crystal; symmetry; case; theory; remark; result
hexagonal Hf₆NiGa₂; P6̄2m; -; MS2; doubtful: it includes the strain energy of another functional's geometry; heat of formation -0.40 eV/atom
Fe7Al; I4/mmm; -; DFT-PBEsol; -; "modulus of rigidity (Hill average) 95.58 GPa; Young's modulus (Voigt–Reuss–Hill average) 240.6 GPa; elastic stiffness constant C11 340.9 GPa; elastic stiffness constant C12 38.53 GPa; elastic stiffness constant C13 133.3 GPa; elastic stiffness constant C33 208.4 GPa"
orthorhombic Hf₃NbO₈; Cmmm; -; SevenNet-0 (machine-learned potential); -; "modulus of rigidity (Hill average) 97.52 GPa; Young's modulus (Voigt–Reuss–Hill average) 256.2 GPa; ν (Hill average) 0.314; longitudinal acoustic velocity (polycrystalline average) 6.105 km/s; transverse sound velocity v_t of the polycrystalline aggregate 3.182 km/s; elastic Debye temperature θ_D 478.6 K"
tetragonal BaAg₂PbSi; I4mm; -; HSE03; -; calculated VBM–CBM gap 0.00 eV
hexagonal ScP; P6̄m2; -3% uniaxial deformation along [112̄0]; mTASK; -; density of states within about 0.2 eV of the Fermi energy 0.030 states/eV per atom
rhombohedral CuInGe₂O₆; R3; -; MACE-MPA-0 (machine-learned potential); -; heat of formation -1.52 eV/atom
cubic LiTiIrSn; F4̄3m; -; DFT-PBEsol; -; "crystal density 9.994 g/cm³; mean NN distance 2.702 Å; unit-cell parameter a 6.241 Å; ⟨d_NN⟩ (Ti site, 8-fold coordination) 2.702 Å"
cubic ThRhAs; P4̄3m; -; DFT-r2SCAN; -; average volume per atom 22.6 Å³/atom